First-principles data

wurtzite AlN, Y_{Al}–B_{Al} pair, charge 0, atom: N with 1 B at 1.47 Å, 2 Al at 1.89 Å and 1 Y at 2.21 Å, 1.5 Å from the defect | r²SCAN | net Bader charge on N in the ground state: -2.27 e | Bader charge difference Δq of N (defective minus pristine crystal): 0.13 e